DFT results

* Sn2SiHfO8 (space group Pmmm): DFT (PBEsol) volumetric mass density 7.012 g cm⁻³, average nearest-neighbor distance ⟨d_NN⟩ 1.959 Å, length of lattice vector a 3.087 Å, lattice parameter b 6.588 Å, lattice parameter c 6.660 Å, average distance from Sn to its 6 nearest neighbors 2.062 Å
* GeSi2O6 (space group C2), Sb substituting for Ge, 1 in 4: DFT (PBE) length of lattice vector a 8.888 Å, lattice parameter b 4.997 Å, lattice parameter c 5.710 Å, doped-site bond distance d_avg, averaged over the 4 nearest neighbours 1.985 Å, volumetric strain based on volume per atom 3.120 %
* Zn3PbSn2As5P (space group I212121): PET-MAD-S 1.6 (machine-learned potential) ΔE_f -0.21 eV atom⁻¹
* SiGe3O8 (space group P-4m2): DFT (LDA) (remark: doubtful: it includes the strain energy of another functional's geometry) energy relative to the composition-weighted average of SiO2 and GeO2 in their Fd-3m forms 7.843 meV atom⁻¹
* SiCO4 (space group C2221), Ga substituting for C, 1 in 4: DFT (PBEsol) theoretical largest energy gap near the Fermi level 5.815 eV, theoretical HOMO-LUMO gap 0.000 eV
* MgO, (110) thin film, ca. 7 Å thick, outermost magnesium exchanged for zinc: TPSS theoretical direct band gap 1.192 eV
* MoTe2, Se substituting for Te in a sheet, 1 in 24: MACE-MPA-0 (machine-learned potential) substitutional energy -0.50 eV
* monoclinic CoGe(100) slab, 17.1-Å-thick slab: DFT (PBEsol) WF 4.57 eV
* In3PAsSb(11-20) slab (space group P3m1), 4.3-Å-thick slab: MS2 (remark: doubtful: it includes the strain energy of another functional's geometry) surface energy σ 0.42 J/m2
* Al4P3Sb (space group Cm): PBEsol0 theoretical band gap 1.94 eV
* InAlP2(100) slab (space group P-4m2), 18.0-Å-thick slab: r2SCAN+D3(BJ) (remark: doubtful: it includes the strain energy of another functional's geometry) surface energy σ 0.99 J/m2
* CoCuAl (space group F-43m): DFT (PBEsol) average DOS within approximately ±0.4 eV of the Fermi level 1.066 states/eV per atom, maximum atom-resolved spin moment 0.002 Bohr magnetons
* TiSSe, two-dimensional (2D) nanosheet: DFT (PBEsol) (remark: doubtful) WF 5.51 eV
* Tl2O (space group R-3m), two-dimensional (2D) nanosheet, 1 monolayer: optB86b-vdW ionisation energy 4.96 eV
* PtSSe (space group P3m1), sheet, 2 layers: rev-vdW-DF2 theoretical band gap 0.45 eV
* ZrTi3Si4 (space group Pm), W substituting for Zr, sublattice concentration 1/4: vdW-DF-cx (remark: doubtful: it includes the strain energy of another functional's geometry) substitutional energy 1.92 eV